crystal  space group  method  remark  result
RhBiS  P21/c  r2SCAN  -  energy of formation -0.3 eV/atom
Lu2ZrO5  Cmcm  r2SCAN  without LO-TO splitting  top optical phonon 720 cm-1
AlTi8B18  P6/mmm  r2SCAN  -  density 4.38 g/cm³; energy above competing phases 7 meV/atom; cohesive energy 6.64 eV/atom; states at Fermi level 0.11 per eV per atom
ScNb3Si4Se4  P4mm  r2SCAN+rVV10  -  net moment 0.0 μB/atom